hybrid DFT (HSE06) predicts that an In–N defect pair (In_Zn–N_O) in wurtzite zinc(II) oxide (P63mc) (charge +1, spin 1/2, about C1 symmetry, nucleus: Zn with 3 O at 1.93 to 1.96 Å and 1 N at 2.12 Å, 2.12 Å from the atom with the most spin) has a ⁶⁷Zn electric quadrupole coupling e²qQ/h of 36.2 MHz, an EFG asymmetry parameter η of 0.26, a net spin within the atom's Voronoi cell of 0.064 electrons, a net s-electron spin within the atom's projector augmented-wave sphere of -0.005 electrons, an atomic p spin population ρp (PAW sphere) of 0.027 electrons and a d-orbital spin population in the atom's PAW sphere of 0.040 electrons. PBEsol on HSE06 geometries predicts that Zn on In's site next to Zn on In's site in bixbyite In2O3 (Ia-3) (charge -1, spin 1/2, on the In site with 6 O at a mean 2.18 Å and the In site with 6 O at a mean 2.19 Å, about C1 symmetry, nucleus: Zn with 5 O at 2.05 to 2.16 Å, part of the defect, 2.58 Å from the atom with the most spin) (remark: this charge is never the stable one) has a ⁶⁷Zn electric quadrupole coupling e²qQ/h of 17.4 MHz and a net spin within the atom's Voronoi cell of 0.016 electrons. r2SCAN on HSE06 geometries gives a Li–W defect pair (Li_Zn–W_In) in InGaZnO4 (indium gallium zinc oxide) (P2/m) (Ga and Zn ordered in rows, charge +1, spin 1/2, on the In site with 6 O at a mean 2.19 Å, about C1 symmetry, nucleus: Zn with 4 O at 1.94 to 2.06 Å, 3.51 Å from the atom with the most spin) (remark: sensitive to the k-mesh) a ⁶⁷Zn electric quadrupole coupling e²qQ/h of 10.7 MHz and a net spin within the atom's Voronoi cell of 0.002 electrons. DD-PBE0 on HSE06 geometries predicts that a Pt–Zn defect pair (Pt_Si–Zn_Si) in elemental silicon-I (charge -1, spin 1/2, about Cs symmetry, nucleus: Zn with 3 Si at 2.35 to 2.37 Å and 1 Pt at 2.54 Å, part of the defect, 2.54 Å from the atom with the most spin) (remark: sensitive to the k-mesh) has a ⁶⁷Zn electric quadrupole coupling e²qQ/h of 37.1 MHz and a net spin within the atom's Voronoi cell of 0.024 electrons. r2SCAN on HSE06 geometries gives a Mg–Zn defect pair (Mg_Ga–Zn_Ga) in alpha-gallium(III) nitride (charge 0, spin 1, about Cs symmetry, nucleus: Zn with 4 N at 1.97 to 2.08 Å, part of the defect, 2.08 Å from the atom with the most spin) (remark: probably depends on the cell's size) a ⁶⁷Zn electric quadrupole coupling e²qQ/h of 20.8 MHz and a net spin within the atom's Voronoi cell of 0.059 electrons. PBEsol on HSE06 geometries predicts that a Sb–Zn defect pair (Sb_Sn–Zn_Sn) in cassiterite (stannic oxide) (charge 0, spin 1/2, about Cs symmetry, nucleus: Zn with 6 O at 2.05 to 2.27 Å, part of the defect, 2.27 Å from the atom with the most spin) has a ⁶⁷Zn electric quadrupole coupling e²qQ/h of 14.0 MHz and a net spin within the atom's Voronoi cell of -0.004 electrons.